Simulation summary

Ac3GeSe2 (Immm, #71) was studied in r2SCAN+rVV10, where its interband imaginary permittivity ε″ at 0.5 eV equals 5.1, its interband imaginary permittivity ε″ at 0.75 eV equals 1.5, its interband imaginary permittivity ε″ at 1 eV equals 2.1, its interband imaginary permittivity ε″ at 1.25 eV equals 4.6, its interband imaginary permittivity ε″ at 1.5 eV equals 5.7 and its interband imaginary permittivity ε″ at 2 eV equals 5.4.
Pd2AuO4 (I41/a, #88) was studied in r2SCAN, where its interband imaginary permittivity ε″ at 3 eV equals 11 and its interband imaginary permittivity ε″ at 5 eV equals 4.7.